CrGaF5 (space group Immm) / PBE / net spin moment: 0.57 μB per atom
Ga3PAs2 (space group Cm), Cm order / PBEsol / formation energy per atom: -0.34 eV/atom
Re2S3Se (space group R3m) / PBE+D3(BJ) / formation energy per atom: -0.31 eV/atom
NaTa3O8 (space group Pmmn), +1.2% uniaxial strain along [010] / SevenNet-0+D3(BJ) (machine-learned potential) / energy difference ΔE with respect to the unstrained lattice: 0.715 meV/atom / longitudinal stress in uniaxial tension (+) or compression (−): 1.335 GPa
monoclinic Li2ZrO3 (space group C2/c), -1% biaxial strain in the (001) plane / RPBE (remark: doubtful) / hole effective mass (harmonic mean over directions): 1.481 m_0
NbMo3C2N2 (space group Pm), -0.8% biaxial strain in the (010) plane / LDA (VWN) / density of states within about 0.2 eV of the Fermi energy: 0.264 states/eV per atom
SiTi (space group Cmmm), under uniaxial strain of -2% in the [001] direction / PBEsol / length of lattice vector a: 3.658 Å / unit-cell edge length b: 4.130 Å / unit-cell edge length c: 3.711 Å / density: 4.500 g cm⁻³ / mean nearest-neighbour (NN) spacing: 2.605 Å / d_min(Ti–first shell): 2.605 Å; vs expt.: unstrained SiTi (FeB type, Pnma): density = 4.34 g/cm³
CoMnP (space group P-62m), under uniaxial strain of +0.75% in the [1-100] direction / PBEsol / net spin moment: 0.98 μB per atom; vs expt.: unstrained CoMnP (Pnma): saturation moment per atom = 1 μB (approximate)